Simulation summary

crystal	system	method	remark	result
Si-N cleavage reaction in the SiN_x wet etch by aqueous H₃PO₄ (model cluster Si(NHSiH₃)₂F-NHSiH₃)	3 further explicit waters, etchant at 1 mol/L, associative path	ωB97M-V/SMD//B3LYP-D4	this method missed its lab check	electronic energy of TS3 (Si-N bond cleavage) relative to the separated reactants -49.3 kJ/mol; ΔE_elec of the product complex vs. separated reactants -99.1 kJ/mol
aqueous cleavage of the Ti-N bond of Ti(OH)3-NHTi(OH)3 (a cluster model of the oxidised surface of a nitride of Ti) by NH2OH (by its O)	3 further explicit waters, etchant at 1 mol/L, a path on which the metal first binds the new group	ωB97M-V/SMD//B3LYP-D4	this method missed its lab check; no saddle was found, so a constrained structure stands in for it; includes the metal's uptake of water; the metal may hold too few waters; forms with a further bridge, which can be much lower, were left out	electronic energy of TS3 (Ti-N bond cleavage) relative to the separated reactants -80.8 kJ/mol
the aqueous cleavage of the Hf-O bond of Hf(OH)3-OSi(OH)3 (a cluster model of a silicate of Hf) by HCl	3 further explicit waters, etchant at 1 mol/L, its parts already together, a path on which the metal first binds the new group	ωB97M-V/SMD//B3LYP-D4	this method missed its lab check; no saddle was found, so a constrained structure stands in for it; includes the metal's uptake of water; the metal may hold too few waters; forms with a further bridge, which can be much lower, were left out	electronic energy of TS3 (Hf-O bond cleavage) relative to the separated reactants -91.5 kJ/mol
Si-O bond cleavage in SiH₃-OH by HF₂⁻ in aqueous solution	3 further explicit waters, etchant at 1 mol/L, associative path	ωB97M-V/SMD//B3LYP-D4	this method missed its lab check; no saddle was found, so a constrained structure stands in for it	electronic energy of TS3 (Si-O bond cleavage) relative to the separated reactants -24.7 kJ/mol
Si–N bond cleavage in SiF₃-NH₂ (silicon nitride cluster model) via acid hydrolysis with aqueous H₃O⁺	3 further explicit waters, etchant at 1 mol/L, associative path	ωB97M-V/SMD//B3LYP-D4	this method missed its lab check; a structure keeps a stray imaginary mode; probably too high, as the hydronium must stay beside the bond	electronic energy of TS3 (H transfer) relative to the separated reactants -76.2 kJ/mol
the aqueous oxidation of the Si-H bond of Si(OH)3-H by peracetic acid	3 further explicit waters, etchant at 1 mol/L, multistep oxidation	ωB97M-V/SMD//B3LYP-D4	this method missed its lab check; probably too high, as this functional overestimates saddles with a long O-O bond	electronic energy of the third transition state relative to the separated reactants (H-O forms, Si-H breaks, O-O breaks and 2 H transfers) 46.3 kJ/mol
aqueous cleavage of the Ga-O bond of Ga(OH)2(H2O)-OIn(OH)2(H2O) (a cluster model of an oxide of In, Ga, Zn or Sn, such as IGZO or ITO) by HF2⁻	3 further explicit waters, etchant at 1 mol/L, a path on which the metal first binds the new group	ωB97M-V/SMD//B3LYP-D4	this method missed its lab check; no saddle was found, so a constrained structure stands in for it; includes the metal's uptake of water; the metal may hold too few waters; forms with a further bridge, which can be much lower, were left out	electronic energy of TS3 (Ga-O bond cleavage) relative to the separated reactants -108.9 kJ/mol
hydrolytic silicon–silicon bond rupture facilitated by ethane-1,2-diamine in a Si(OH)₃-SiH₃ cluster representing silicon in aqueous medium	3 further explicit waters, etchant at 1 mol/L, associative path	ωB97M-V/SMD//B3LYP-D4	this method missed its lab check; a structure keeps a stray imaginary mode	electronic energy of TS3 (H transfer) relative to the separated reactants -56.1 kJ/mol